Computed values

amorphous indium gallium zinc oxide with an atomic ratio of In:Ga:Zn = 3:1:1, O atom (bonded to 2 Ga and 1 Zn; 2.88 Å from the defect) at an O vacancy holding one H (charge -1; as H on metal; the missing O was bonded to 2 In and 2 Zn; nearest metals Zn at 1.7 Å, Zn at 1.9 Å, In at 2.4 Å, Zn at 2.5 Å and Ga at 3.2 Å) by LAK on r2SCAN geometries (remark: such values missed their lab check; a learned potential made the glass; it may ionize in a larger cell; metals trap two of the electrons, and in HSE06 such forms are almost never as stable as charge +1; includes a lasting rearrangement of the glass) → quadrupole coupling C_Q of ¹⁷O 4.11 MHz
2H-MoS2 in P6_3/mmc, molybdenum vacancy next to a chlorine atom occupying a sulfur lattice site (V_Mo–Cl_S), 2H polytype, at the measured lattice, charge -3, atom: Cl with 2 Mo at 2.45 to 2.46 Å and 5 S at 3.08 to 3.17 Å, part of the defect by r2SCAN ΔSCF (remark: such values missed their lab check, which had only other elements) → core-level Cl 2p binding-energy shift (relative to Cl on S's site at charge +1) -2.92 eV, initial-state part of the Cl 2p shift (relative to Cl on S's site at charge +1) -2.98 eV, final-state (screening) part of the Cl 2p shift (relative to Cl on S's site at charge +1) 0.06 eV
non-crystalline In-Ga oxide of metal composition In:Ga = 3:1, In atom (bonded to 6 O; 2.83 Å from the defect) at an O vacancy holding two H (charge +2; as one H on metal and a hydroxyl; the missing O was bonded to 4 In; nearest metals In at 2.2 Å, In at 2.2 Å, In at 2.2 Å, In at 2.7 Å and In at 3.8 Å) by DFT-r2SCAN (remark: such values missed their lab check, which had only other elements; a learned potential made the glass) → quadrupole coupling C_Q of ¹¹⁵In 256 MHz, field-gradient asymmetry η 0.46
β-Si3N4(0001) bearing 6.0 NH2 and 6.0 NH per nm², following the adsorption of 0.7 HF per nm², cell area 1.50 nm² by r2SCAN+rVV10 (remark: from a provisional projection) → mean H-N ICOHP (added H bonded to 1 N) -9.06 eV, mean H-N bond order ICOBI (added H bonded to 1 N) 0.88
a-CaMgSi2O6, reaction Ca-O + HF → Ca-F + H-O of one molecule with one Ca-O bond, at one 2.36 Å bond picked as typical, with the attacked Ca bonded to 6 O, and the leaving O to 1 Si, 1 Mg and 1 Ca at angles of 104° and 129° to the bond, with the molecule beside it, before it reacts by r2SCAN+rVV10 (remark: a learned potential made the glass; other bonds change too) → distance from the attacked Ca to the leaving O 2.37 Å, distance from the attacked Ca to the molecule's F 2.54 Å, distance from the molecule's F to the transferred H 1.06 Å, distance from the leaving O to the transferred H 4.02 Å
first intermediate in the aqueous cleavage of the Ge-O bond of GeF3-OSi(OH)3 (a cluster model of a silicate of Ge) by F⁻, 3 further explicit waters, etchant at 1 mol/L, associative path; at this point: adduct by ωB97M-V/SMD//B3LYP-D4 → Ge-O Wiberg bond order (bond to the leaving group) 0.72, intrinsic atomic orbital charge on the central Ge 1.92 e, intrinsic atomic orbital charge on the leaving O -0.99 e
wurtzite GaN with Be on 8.33% of the cation sites and Ti on 8.33% of the cation sites, stress-free, one quasi-random Ga40Be4Ti4N48 cell, uniform polarization reversal through the layered hexagonal structure by DFT-r2SCAN (remark: not checked against measurements) → switching barrier 378.1 meV per formula unit, energy of the reversed state relative to the start, with the dopants left in place -1.9 meV per formula unit, spontaneous polarization (half the charge switched along c) 133.7 μC/cm²
interstitial oxygen just below the ruthenium (10-11) surface, adsorbate density 4.5 O nm⁻² (3/cell), lowest-energy position of the weakest-bound atom for depths from 2.15 to 4.3 Å, remaining adsorbates on the surface by BEEF-vdW on rescaled rev-vdW-DF2 geometries (remark: the same calculation in rev-vdW-DF2 missed its lab check on pure metals) → energy relative to O on the surface 3.82 eV
SiH3CH3 adsorbed on the Si-terminated NbSi2(10-12) surface pre-covered by 16.9 Nb nm⁻², A = 1.53 nm² by rev-vdW-DF2 (remark: an adsorbed state may be short-lived; it may split as it lands; the layer has a lower arrangement that the search missed; the layer is metastable) → shortest bond from adsorbate C to surface Nb 2.67 Å, shortest bond from adsorbate H to surface Nb 1.91 Å, shortest bond from adsorbate Si to surface Nb 2.62 Å, longest C-H bond length within the adsorbate 1.13 Å, C-Si bond length within the adsorbate 1.96 Å, longest Si-H bond length within the adsorbate 1.72 Å
reaction RuF5* → RuF4* + F* on Ru/Si-terminated CsCl-type RuSi(110) precovered with 4.1 I per nm², A = 0.97 nm² by harmonic transition-state theory on rev-vdW-DF2 (remark: this method missed its lab check on clean surfaces' barriers; the layer rearranges into a higher form than its reference, and a lower one may exist; no saddle, as the path falls straight to the products; may be too fast, as any rise to the separated fragments isn't counted) → log10 of the reaction probability per collision from the gas (300 °C, if the layer doesn't block it) 0.0
Ni2Al3 in P-3m1, atomic site-swapping disorder, chemical long-range order 0.50 on a scale from 0 for random to 1 for ordered, stationary atoms, mean over directions by LDA + Kubo-Greenwood on PBEsol geometries (remark: not checked against measurements; the lattice partly rebuilt itself on relaxing; not fully relaxed) → residual resistivity 79.9 μΩ cm
non-crystalline Ga-Zn oxide of metal composition Ga:Zn = 1:2, Zn atom (bonded to 4 O; to 5 O without the defect; 2.21 Å from the defect) at an O vacancy (charge 0; the missing O was bonded to 1 Ga and 3 Zn; nearest metals Ga at 1.4 Å, Zn at 1.6 Å, Zn at 2.2 Å, Zn at 2.3 Å and Zn at 3.2 Å) by LAK on r2SCAN geometries (remark: such values missed their lab check; a learned potential made the glass) → quadrupole coupling C_Q of ⁶⁷Zn -29.0 MHz